First-principles data

We ran GGA-PBEsol on N at the Σ5 (210)[001] symmetric tilt grain boundary in fcc Cu (one solute atom per 0.86 nm²) (remark: only its sign in r2SCAN was checked against measurements) and found that its ΔW_sep per solute atom (Rice-Wang), solute at the most stable site of either fracture surface, negative for embrittlement is -0.49 eV.

We ran PBE0-D3(BJ) on r2SCAN+rVV10 geometries on the reaction P-O + NH3 → P-NH2 + H-O of one molecule with one P-O bond in PSG with a 1:8 P:Si atomic ratio (modeled as Si32P4O74) (P–O scission at a site chosen as representative, 1.55 Å bond, target P bound to 4 O, leaving-group O shared by 1 P and 1 Si with a bridging angle of 147°) (remark: not checked against measurements; the glass is a bond-switching model) and found that its pre-reactive complex energy relative to the separated reactants (free molecule and empty glass) is -0.31 eV.

We ran r²SCAN on Bi(Ga) in cubic GaAs and found that its d_NN(Bi–As) at q = 0 is 2.74 Å and its distance of the Bi atom from the lattice site, charge 0 is 0.45 Å.

We ran transition-state theory on rev-vdW-DF2//r2SCAN+rVV10 on the reaction RuO4 → RuO3* + O* at a full inhibitor layer of acetylacetone (enol) (bound by Hacac → C5H7O2* + ½ H2; 3.4 per nm²), less one molecule per cell, on bare TiN(100) (1.78 nm² cell, gas at 10 Pa) (remark: not checked against measurements; from a constrained structure, not a true saddle; its electronic state is in doubt; other bonds change too; with estimated vibrations) and found that its log10 of the site-normalised net rate (s⁻¹) at 150 °C, parallel reactions not considered is 4.3, its log10 of the site-normalised net rate (s⁻¹) at 250 °C, parallel reactions not considered is 4.3 and its log10 of the site-normalised net rate (s⁻¹) at 350 °C, parallel reactions not considered is 4.2.